r²SCAN predicts that Rb₂PdS₂ (Immm) (fixed K₂PdS₂ cell) (remark: without LO-TO splitting) has a top optical phonon of 338 cm⁻¹.